{"formula": "Pt on Si's site near the interface of SiO2 on Si0.75Ge0.25(001) strained to Si", "case": "within Si0.75Ge0.25, 3.4 Å from interface no. 1", "xc": "HISS", "remark": "one site in one model; shallow levels aren't counted", "energetically favoured charge state with EF at the top of the Si0.75Ge0.25 valence band [e]": 0.00, "stable charge state at the CBM of Si0.75Ge0.25 [e]": -1}